DFT results

## Fe₉Th₂Gd (R3m, No. 160)
PET-OMat-S (machine-learned potential) results
compression modulus: 92 GPa

## Zn₂Ga₂InAlO₈ (C2/m, No. 12)
DFT-PBEsol results
compression modulus: 176 GPa

## GaIn₃Se₃S (Pm, No. 6)
r²SCAN+rVV10 results
compression modulus: 29 GPa

## Nb2AsP (Imm2)
DFT-PBEsol results
compression modulus: 190 GPa